Computed values

crystal & symmetry & case & functional & remark & result \\
\hline
Ca1 Ga2 Mg2 N4 & Cm, no. 8 & - & PBEsol & without LO-TO splitting & top zone-centre optical mode 732 cm^-1 \\
Cl3 Cs2 F1 H2 & Fmm2, no. 42 & -2.4% [100] uniaxial strain & PBEsol & - & E_strain 0.705 meV/atom; uniaxial stress (+ tensile, − compressive) -0.344 GPa \\
Mg3 Mn2 Y4 Zn3 & I4/mmm, no. 139 & - & PBEsol & - & mean atomic volume 20.8 Å3/atom \\
TiSnO4 & I-4m2 & - & rigid-ion Morse (force field) & - & mean atomic volume 12.3 Å3/atom \\
Al8 La3 Sr1 & P3m1, no. 156 & - & TM & - & E_form -0.42 eV atom⁻¹ \\
Ge1 O4 Ti1 & I4̄m2, no. 119 & biaxially strained by -2% in the (001) plane & HSE06 & - & calculated minimum vertical band gap 4.345 eV \\
Pt2 Sr1 Y1 & Amm2, no. 38 & - & PBEsol & - & B0 74 GPa \\
VCu2 & P6/mmm & - & SevenNet-0 (machine-learned potential) & - & E_form 0.05 eV atom⁻¹ \\
Pb4 S2 Se1 Te1 & I4̄m2, no. 119 & - & r2SCAN & - & hole effective mass (harmonic mean over directions) 0.124 m₀ \\
Sr2IrCd & Cm & +1.5% biaxial strain in the (001) plane & HSE06 & - & mean atomic volume 36.3 Å3/atom \\
Al1 C2 Ta3 & P6₃/mmc, no. 194 & under 8 GPa & PET-MAD-S 1.6 (machine-learned potential) & - & lowest optical-branch frequency at the BZ center (negative for an imaginary mode) 52.33 cm^-1 \\
Hf1 O8 Sr1 V2 & C2/m, no. 12 & - & MS2 & doubtful: it includes the strain energy of another functional's geometry & E_form -2.82 eV atom⁻¹ \\
Ni1 Sn4 & I4/mmm, no. 139 & biaxially strained by +1.2% in the (001) plane & HSE06 & - & mean atomic volume 24.1 Å3/atom \\
H4 In1 S4 Tl3 & P1, no. 1 & - & HSE06+D3(BJ) & - & E_form -0.22 eV atom⁻¹ \\
P1 S2 & C2, no. 5 & - & r2SCAN+D3(BJ) & - & a 13.70 angstrom; unit-cell parameter b 4.237 angstrom; cell length c 11.54 angstrom; volumetric mass density 2.286 g cm⁻³; average nearest-neighbor distance 2.109 angstrom; ∠(a, c) of the conventional cell 124.4 ° \\
Ag1 Ba1 Sb1 Se3 & P2₁/m, no. 11 & - & SevenNet-l3i5 (machine-learned potential) & - & lowest optical-branch frequency at the BZ center (negative for an imaginary mode) 14.10 cm^-1 \\
Ge1 Ir2 P1 Y1 & I4mm, no. 107 & - & vdW-DF3-opt2 & doubtful: it includes the strain energy of another functional's geometry & E_form -0.83 eV atom⁻¹ \\
Ag1 Ga1 Pd1 Pt1 & I4/mmm, no. 139 & biaxially strained by -1% in the (001) plane & r2SCAN+D3(BJ)+SOC & - & electronic DOS in a window of about ±0.2 eV centered on the Fermi energy 0.245 states/eV per atom; E_strain 1.620 meV/atom; mean biaxial stress (tension positive) -1.710 GPa \\
BaNiZnBr6 & P312 & - & HSE06 & doubtful & CBM effective mass 3.45 m₀ \\
K2 O6 Sn1 Te1 & R3, no. 146 & - & SevenNet-l3i5 (machine-learned potential) & - & B0 60 GPa \\
Ca1 Mn2 P2 & P3̄m1, no. 164 & -0.75% [0001] uniaxial strain & HISS & - & magnetic moment 2.00 μB/atom \\
Ge4 N4 Pt1 Zn1 & P4₂/mcm, no. 132 & - & PBEsol & doubtful: two programs disagree under PBEsol & calculated minimum vertical band gap 1.526 eV \\
Au3 F2 H4 Li3 & Cm, no. 8 & - & r2SCAN & - & low-frequency dielectric constant 12.3 \\
SbS2 & C2 & - & DSH & - & calculated minimum vertical band gap 1.782 eV \\
V5Pb & Cmmm & - & optB86b-vdW & - & calculated Eg 0.00 eV \\
TaMnRu2 & P4/mmm & - & LDA & - & magnetic moment 0.93 μB/atom \\
Ag1 Al1 Cu2 S4 & I4̄2m, no. 121 & - & BEEF-vdW & - & electronic DOS in a window of about ±0.2 eV centered on the Fermi energy 0.833 states/eV per atom \\
Ag1 Au3 Ni1 Sn1 & R3m, no. 160 & - & r2SCAN & - & volumetric mass density 13.39 g cm⁻³; average nearest-neighbor distance 2.740 angstrom; a 5.478 angstrom; cell length c 12.54 angstrom; average bond length from Ni to its 6 closest atoms 2.621 angstrom; average bond length from Au to its 6 closest atoms 2.700 angstrom \\
Na2Ga2O2SSe & Pm & -2% biaxial strain in the (001) plane & PBEsol & - & calculated Eg 2.25 eV \\
Ag2 Al1 Cu1 & Pmmm, no. 47 & - & r2SCAN & - & electronic DOS in a window of about ±0.2 eV centered on the Fermi energy 0.263 states/eV per atom; mean magnitude of the group velocity on the Fermi surface 11.48 10⁵ m/s; directionally averaged bare plasma frequency 8.408 eV; mean ρ0 × λ over crystal directions 8.800 10⁻¹⁶ Ω m² \\
Hf1 Ni6 Ti1 & Cmmm, no. 65 & - & SevenNet-0 (machine-learned potential) & - & B0 191 GPa \\
Ba3 Ga2 O6 & I4/mmm, no. 139 & - & LDA & - & B0 120 GPa \\